Pt3Ni (Pmmm); r²SCAN; Ni 3d orbital occupancy per atom: 8.7; occupied Ni 3d band centre relative to E_F: -2.09 eV; Pt 5d orbital occupancy per atom: 9.0; occupied Pt 5d band centre relative to E_F: -3.54 eV
PdKSb2 (R3m); r2SCAN+rVV10; K 3p orbital occupancy per atom: 6.0; occupied K 3p band centre relative to E_F: -15.20 eV; Pd 4d orbital occupancy per atom: 9.3; occupied Pd 4d band centre relative to E_F: -3.79 eV; Sb 5s orbital occupancy per atom: 1.7; occupied Sb 5s band centre relative to E_F: -9.43 eV